DFT results

tetragonal NNiYb in P4_2/mmc / r2SCAN meta-GGA / theoretical bandgap 0.0 eV